{"formula": "rhombohedral Bi2Se3 (0001) on a 4H-CdBr2 (0001) [4H polytype] substrate", "xc": "r2SCAN+rVV10 with HSE06 band edges", "Ev(Bi2Se3) - Ev(CdBr2) [eV]": 2.08, "Ec(Bi2Se3) - Ec(CdBr2) [eV]": -1.59}
{"formula": "hexagonal MoSe2 (0001) on a monoclinic BiO2 (100) substrate", "xc": "r2SCAN+rVV10 with HSE06 band edges", "Ev(MoSe2) - Ev(BiO2) [eV]": 0.908, "Ec(MoSe2) - Ec(BiO2) [eV]": 0.000620}
{"formula": "Fm-3m LiH(100) on R-3m CdCN2(01-12)", "xc": "r2SCAN+rVV10 with HSE06 band edges", "Ev(LiH) - Ev(CdCN2) [eV]": -0.305, "Ec(LiH) - Ec(CdCN2) [eV]": 0.0611}
{"formula": "hexagonal BN (0001) on a rhombohedral RbLaO2 (0001) substrate", "xc": "r2SCAN+rVV10 with HSE06 band edges", "Ev(BN) - Ev(RbLaO2) [eV]": -4.03, "Ec(BN) - Ec(RbLaO2) [eV]": -3.26}
{"formula": "Fm-3m PbF2(111) on P63/mmc MoS2(0001)", "xc": "r2SCAN+rVV10 with HSE06 band edges", "Ev(PbF2) - Ev(MoS2) [eV]": -1.57, "Ec(PbF2) - Ec(MoS2) [eV]": 2.41}
{"formula": "TiO2 (100) (P42/mnm) on a cubic PbTe (100) substrate", "xc": "r2SCAN+rVV10 with HSE06 band edges", "Ev(TiO2) - Ev(PbTe) [eV]": -3.14, "Ec(TiO2) - Ec(PbTe) [eV]": -0.152}
{"formula": "cubic CaSe (100) on a hexagonal BN (0001) substrate", "xc": "r2SCAN+rVV10 with HSE06 band edges", "Ev(CaSe) - Ev(BN) [eV]": 1.75, "Ec(CaSe) - Ec(BN) [eV]": -0.926}
{"formula": "rhombohedral NaHF2 (11-20) on a rhombohedral SrNiF6 (11-20) substrate", "xc": "r2SCAN+rVV10 with HSE06 band edges", "Ev(NaHF2) - Ev(SrNiF6) [eV]": 0.602, "Ec(NaHF2) - Ec(SrNiF6) [eV]": 6.18}
{"formula": "P63/mmc WS2(0001) on P63/mmc MoSe2(0001)", "xc": "r2SCAN+rVV10 with HSE06 band edges", "Ev(WS2) - Ev(MoSe2) [eV]": -0.256, "Ec(WS2) - Ec(MoSe2) [eV]": -0.153}
{"formula": "P3221 CaIr2P2(10-10) on Pmn21 Ag3PS4(100)", "xc": "r2SCAN+rVV10 with HSE06 band edges", "Ev(CaIr2P2) - Ev(Ag3PS4) [eV]": 1.62, "Ec(CaIr2P2) - Ec(Ag3PS4) [eV]": -0.00221}
{"formula": "R-3m BaGeF6(10-10) on P21 HfZrO4(001) [ferroelectric hafnia (100)]", "xc": "r2SCAN+rVV10 with HSE06 band edges", "Ev(BaGeF6) - Ev(HfZrO4) [eV]": -2.71, "Ec(BaGeF6) - Ec(HfZrO4) [eV]": 0.130}
{"formula": "P42/mnm TiO2(110) on P63/mmc MoSe2(0001)", "xc": "r2SCAN+rVV10 with HSE06 band edges", "Ev(TiO2) - Ev(MoSe2) [eV]": -2.45, "Ec(TiO2) - Ec(MoSe2) [eV]": -0.482}
{"formula": "Pna21 ZnSiN2(100) on P63/mmc AgAlO2(11-20), fit 2", "xc": "r2SCAN+rVV10 with HSE06 band edges", "Ev(ZnSiN2) - Ev(AgAlO2) [eV]": -0.323, "Ec(ZnSiN2) - Ec(AgAlO2) [eV]": 1.68}
{"formula": "hexagonal BN (0001) on a hexagonal MoSe2 (0001) substrate", "xc": "r2SCAN+rVV10 with HSE06 band edges", "Ev(BN) - Ev(MoSe2) [eV]": -1.44, "Ec(BN) - Ec(MoSe2) [eV]": 2.68}
{"formula": "cubic KMgF3 (110) on a cubic GaP (110) substrate, lattice match 2", "xc": "r2SCAN+rVV10 with HSE06 band edges", "Ev(KMgF3) - Ev(GaP) [eV]": -6.29, "Ec(KMgF3) - Ec(GaP) [eV]": 1.29}
{"formula": "B1 LiF (100) on an orthorhombic SrHfO3 (010) substrate", "xc": "r2SCAN+rVV10 with HSE06 band edges", "Ev(LiF) - Ev(SrHfO3) [eV]": -2.98, "Ec(LiF) - Ec(SrHfO3) [eV]": 3.13}
{"formula": "orthorhombic Ge2ON2 (110) on an anosovite-type Ta3N5 (110) substrate", "xc": "r2SCAN+rVV10 with HSE06 band edges", "Ev(Ge2ON2) - Ev(Ta3N5) [eV]": -1.11, "Ec(Ge2ON2) - Ec(Ta3N5) [eV]": 1.12}
{"formula": "P-3m1 La2O2S(0001) on R-3m LiRhO2(10-14)", "xc": "r2SCAN+rVV10 with HSE06 band edges", "Ev(La2O2S) - Ev(LiRhO2) [eV]": -0.499, "Ec(La2O2S) - Ec(LiRhO2) [eV]": 0.202}
{"formula": "orthorhombic RuP2 (001) on an orthorhombic ZnSiN2 (120) substrate", "xc": "r2SCAN+rVV10 with HSE06 band edges", "Ev(RuP2) - Ev(ZnSiN2) [eV]": 2.12, "Ec(RuP2) - Ec(ZnSiN2) [eV]": -1.72}
{"formula": "P-3m1 MgCl2(0001) on Fm-3m Cs2PtCl6(111)", "xc": "r2SCAN+rVV10 with HSE06 band edges", "Ev(MgCl2) - Ev(Cs2PtCl6) [eV]": -1.58, "Ec(MgCl2) - Ec(Cs2PtCl6) [eV]": 2.27}
{"formula": "R-3m Ba3V2O8(01-15) on R-3m Ba3As2O8(01-15), fit 2", "xc": "r2SCAN+rVV10 with HSE06 band edges", "Ev(Ba3V2O8) - Ev(Ba3As2O8) [eV]": 0.208, "Ec(Ba3V2O8) - Ec(Ba3As2O8) [eV]": -0.720}
{"formula": "cubic LiCl (100) on a cubic BeSe (110) substrate, lattice match 2", "xc": "r2SCAN+rVV10 with HSE06 band edges", "Ev(LiCl) - Ev(BeSe) [eV]": -2.67, "Ec(LiCl) - Ec(BeSe) [eV]": 1.89}
{"formula": "B1 HoN (100) on a trigonal La2O2Se (0001) substrate", "xc": "r2SCAN+rVV10 with HSE06 band edges", "remark": "4f levels left out", "Ev(HoN) - Ev(La2O2Se) [eV]": 1.00, "Ec(HoN) - Ec(La2O2Se) [eV]": -1.43}
{"formula": "P42/mnm TiO2(100) on R3c LiTaO3(11-20)", "xc": "r2SCAN+rVV10 with HSE06 band edges", "Ev(TiO2) - Ev(LiTaO3) [eV]": 1.02, "Ec(TiO2) - Ec(LiTaO3) [eV]": -0.854}